The etch step (*O)2SiF2 + CF3(g) → (*O)SiF2• + *OCF3 (CF3• breaking the Si-O back bond, from the O side; once the site has reacted with 1 HF) on (101)-oriented SiO2 in the alpha-cristobalite phase with 4.9 surface F atoms per nm² (1.63 nm² cell) was studied in r2SCAN+rVV10 (remark: this method missed its lab check on barriers; a lower path may exist; other bonds change too; semilocal DFT tends to lower or remove radicals' barriers), where its activation barrier (from the adsorbed state) equals 2.70 eV, its transition-state energy (relative to the separated reactants) equals 2.46 eV, its reverse barrier equals 2.62 eV and its overall barrier (largest rise from any state to a later one) equals 2.70 eV.

(001)-oriented polar orthorhombic Hf0.5Zr0.5O2 (space group Pca2_1) between short-circuited (0001)-oriented rhenium electrodes (8 cation planes thick, ordered alloy, hcp Re strained to fit the film, abrupt single-domain model, polarization counted from cubic fluorite) was studied in PBEsol in Quantum ESPRESSO on r2SCAN+rVV10 geometries (remark: not checked against measurements; the electrode is strained by up to 5.5%), where its out-of-plane electric field in the film (negative if it opposes the polarization) equals 4.9 MV/cm.

Within HSE06+D3(BJ), substitutional S on the O site near the interface of amorphous HfO2 on monolayer WS2 (3.0 Å into the amorphous HfO2 from interface 1, at a site bonded to 3 Hf) (remark: one site in one model) is found to have a net spin moment (charge state +1) of 1 μB, a length of the S atom's shortest bond, to Hf (charge state +1) of 2.539 Å, an intrinsic atomic orbital (IAO) charge of the S atom (charge state +1) of -0.26 e and a largest Hirshfeld spin of one atom, on S (charge state +1) of 0.52 μB.

Within PBEsol ΔSCF on r2SCAN+rVV10 geometries, a C atom (bonded to 3 H and N; one of 4 alike) of intact adsorbed W(NtBu)2(NMe2)2 on clean c-TaN(100) with a distorted structure (coverage 0.65 per nm²) (remark: its lab check passed, but had no case like this; the thin slab distorts; the surface is metastable, as it has a lower form; the slab is probably too thin, so it may be 0.4 eV off; at best metastable, as a reacted form is lower; a bond of the surface opens) is found to have a core-level C 1s binding energy (from the Fermi level, calibrated to one measured line) of 285.87 eV.

The band of the antisymmetric Ga-O stretch of O bonded to three Ga and Zn (mixed with the Zn-O stretch of O bonded to three Ga and Zn; one mode per cell) at the reacting site before the step O-GaMe2* + H2O → O-GaMe(OH)* + CH4 (earlier: GaMe3 binds at O-H and loses Me as CH4) on InGaZnO4 (amorphous, surface OH: 6.9 nm⁻²) (1.2 nm² cell) was studied in r2SCAN+rVV10 (remark: one small patch, and a learned potential made the glass), where its mean length of the stretching bonds equals 2.005 Å and its Cartesian force constant between the bond's two atoms (along the bond) equals 4.5 eV/Å².

Within a mean-field microkinetic model on optB88-vdW//rev-vdW-DF2 (worse than guessing on published processes), thermal ALD of RuAl on Al/Ru-terminated RuAl(110) from [RuCl2(CO)3]2, then Al(C2H5)3 (doses: 10 Pa for 2 s then 100 Pa for 10 s, with 5 s purges) (remark: this model missed its lab check; growth from the precursor alone may be false; the model has no sink for the precursor's carbon, so any that stays limits growth; unlimited, CVD-like growth from an endless supply of gas, off the film's composition, with solid C favoured; the amount may depend on the film's assumed reach) is found to have a net Al growth per cycle (200 °C) of 75 atoms/nm², a net Ru growth per cycle (200 °C) of 37 atoms/nm², a net Al growth per cycle (300 °C) of 110 atoms/nm² and a net Ru growth per cycle (300 °C) of 45 atoms/nm².

the reaction CCHCHCHC* → CCHCHCC* + H* on Al-terminated D023-ZrAl3(110) was studied in r2SCAN+rVV10//rev-vdW-DF2 (remark: not checked against measurements), where its reaction energy (each species adsorbed separately) equals 0.18 eV.

Within rev-vdW-DF2, AlI adsorbed on the Al/Cu-terminated (101) surface of θ-CuAl2 is found to have a shortest bond from adsorbate Al to surface Cu of 2.52 Å, a shortest bond from adsorbate Al to surface Al of 2.74 Å and a Al-I bond length within the adsorbate of 2.53 Å.